First-principles data

compound  space group  theory  remark  excess enthalpy over a mechanical mixture of Cm GaAl₃O₆ and Cm GaIn₃O₆ [meV/atom]
GaAlIn2O6  Cm  DFT-PBE  doubtful: the cell and its end members may not have kept one structure  61.33